Calculated properties

At the HSE06 on r²SCAN geometries level, InGaZnO4 in the R3m structure with 25% Ce occupancy of the In positions (dopant density 3.1×10²¹ cm⁻³) (Ga and Zn on separate crystal planes, periodically arranged neutral dopants, cell fixed to the undoped r2SCAN one, spin-orbit interaction omitted) (remark: not checked against measurements) shows a cell volume times rms matrix element of the dopant potential between conduction states separated by 1.12 Å⁻¹ and lying 2.69 eV from the band edge of 15 eV Å³.
At the transition-state theory on HSE06-D3(BJ)//r²SCAN+rVV10 level, the ligand transfer F* + AlCl(CH3)2 → CH3* + AlFCl(CH3), which hands CH3 to a top Ga atom (originally bonded to 5 F) on fivefold-coordinated site on GaF3(01-12) (cell area 2.01 nm²) (remark: r2SCAN+rVV10 missed its lab check on barriers; the products lie above the transition state) shows a log10 of the kinetic constant in s⁻¹ for the adsorbed molecule passing over the barrier at 150 °C of 6.1, a log10 of the kinetic constant in s⁻¹ for the adsorbed molecule passing over the barrier at 250 °C of 7.1 and a log10 of the kinetic constant in s⁻¹ for the adsorbed molecule passing over the barrier at 350 °C of 7.8.
At the harmonic transition-state theory on r²SCAN+rVV10//rev-vdW-DF2 level, the step in which adsorbed CH2CCH and adsorbed O react to give adsorbed CHCCH and adsorbed OH on Ru(10-11) (remark: the same calculation in rev-vdW-DF2 missed its lab check on barriers) shows a log10 of the forward rate constant in site⁻¹ s⁻¹ at 200 °C and unit coverages of -2.0, a log10 of the forward rate constant in site⁻¹ s⁻¹ at 300 °C and unit coverages of 0.7, a log10 of the forward rate constant in site⁻¹ s⁻¹ at 400 °C and unit coverages of 2.6 and a log10 of the reverse reaction rate per site in s⁻¹ at unit coverages and 300 °C of 1.0.
At the ωB97M-V/C-PCM//B3LYP-D4 level, the aqueous conversion of Si(NH2)2(SiH3)(NHSiH3) and H3PO4 into SiH3(NH2) and Si(NH2)2(SiH3)(OP(O)(OH)2) (pure water as a continuum only, non-dissociated solutes at 1 mol/L) (remark: checked against only a few measurements) shows a free energy of reaction ΔGr (T = 25 °C) of -53.1 kJ/mol.